DFT results

HISS predicts that the F_O defect (site 2 of 5) in triclinic K2N2O5 in P1 (site fraction 1/20) has a calculated width of the largest electronic gap close to EF of 4.380 eV, a calculated occupied-unoccupied gap of 4.380 eV, a net spin magnetization integrated over the cell of 1 μB and a highest spin moment of any atom of 0.314 μB.
r²SCAN gives orthorhombic AgCr2CuSe8Sn2 in Imm2 a DOS near EF (about ±0.4 eV) of 0.181 states/eV per atom, a degree of spin polarisation around EF of 15.43 %, a highest spin moment of any atom of 3.124 μB and a CuCrSnSe4–AgCrSnSe4 mixing energy (Imma endmembers as reference) of 6.456 meV/atom.